r²SCAN predicts that Y2CrO6 (C2/c) has a F$_{vib}$ including zero-point energy at 50 K of 69 meV per atom, a F$_{vib}$ including zero-point energy at 100 K of 67 meV per atom, a F$_{vib}$ including zero-point energy at 200 K of 57 meV per atom, a F$_{vib}$ including zero-point energy at 298 K of 40 meV per atom, a F$_{vib}$ including zero-point energy at 600 K of -49 meV per atom and a F$_{vib}$ including zero-point energy at 1000 K of -223 meV per atom.

r²SCAN predicts that trigonal Ba$_3$Si$_6$O$_{12}$N$_2$ (P$\bar{3}$) has a directionally averaged linear thermal expansion coefficient α$_L$ at 100 K of 6.1 ppm/K, a directionally averaged linear thermal expansion coefficient α$_L$ at 200 K of 8.2 ppm/K, a directionally averaged linear thermal expansion coefficient α$_L$ at 300 K of 9.1 ppm/K, a directionally averaged linear thermal expansion coefficient α$_L$ at 400 K of 9.7 ppm/K, a directionally averaged linear thermal expansion coefficient α$_L$ at 500 K of 10.1 ppm/K and a directionally averaged linear thermal expansion coefficient α$_L$ at 700 K of 10.5 ppm/K.

r²SCAN+rVV10 gives orthorhombic CsErZnSe$_3$ (Cmcm) (at 600 K) a median mean free path of heat carriers of 7.0 nm, a median v$_g$ (heat carriers) of 1.5 km/s and a median relaxation time τ of the heat carriers of 4.9 ps.

r²SCAN gives LiGaGe-type LiZnSb a Raman shift Δν̃ of the most intense peak of 216 cm-1, a percent area of the most intense Raman band of 47, a Raman scattering efficiency of the most intense mode of 2900 ×10⁻⁹ per cm per sr, a total Raman efficiency S$_{tot}$ of 6200 ×10⁻⁹ per cm per sr and an average high-frequency dielectric constant ε$_∞$ of 14.43.